DFT results

Ag3In (C2/m), Sn substituting for In, 1 in 8 | r²SCAN | energy of substitution: 0.40 eV
Sc6Co3AsP2 (C2) | r²SCAN | mean separation ⟨d⟩ between arsenic and its 9 closest neighbors: 2.687 Å | mean separation ⟨d⟩ between phosphorus and its 9 closest neighbors: 2.641 Å
beta-CaB2H8 (P42/m, No. 84), neutral vacant H site (site 3 of 3), 44-atom cell | DD-RSH-CAM | calculated HOMO-LUMO gap: 3.915 eV | total spin moment ms of the cell: 1 μB | maximum spin magnetic moment on a single atom: 0.331 μB
Cu2Si (P-62m, No. 189), neutral vacant Cu site (12-fold site), 27-atom cell, Si-rich | PBEsol | E_form: 0.24 eV
NbV2C2 (R-3m, No. 166) | r²SCAN | volume: 11.1 Å³/atom
SrCaMgAsSb(100) slab (Cmc21, No. 36), 9.0 Å film | HISS | ionization potential (IP): 4.11 eV
MoNiAl10 (R-3, No. 148), Pd dopant on a Ni site, 1 in 4 | LDA (remark: doubtful: it includes the strain energy of another functional's geometry) | energy of substitution: -0.69 eV
MnGaAl (P42/mmc, No. 131), neutral Mn-on-Al antisite, 24-atom cell | PBEsol+DMFT | long-time d-shell moment in the paramagnet (maximum over sites): 3.641 μB | highest instantaneous on-site magnetic moment of the d electrons: 3.775 μB